According to DD-r²SCANH with spin-orbit coupling, PbBi2O6 (P-31m, #162) has a DD-r2SCANH minimum direct gap minus fundamental gap of 0.56 eV.